Computed values

Q³ α-cristobalite SiO2(101) surface (4.9 SiOH nm⁻²), band of the O-H stretch of hydrogen-bonded OH bonded to Hf (one mode per cell) at the reacting site before the step O-Hf(C5H5)(NMe2)(OH)* + H2O → O-Hf(C5H5)(OH)2* + HNMe2 (earlier: HfCp(NMe2)3 binds at O-H and loses NMe2 as HNMe2, then H2O replaces the grafted group's NMe2 with OH, releasing HNMe2), A_cell = 1.6 nm² by r2SCAN+rVV10 (remark: not checked against measurements) -> infrared intensity (per cell, field normal to the surface) 35 km/mol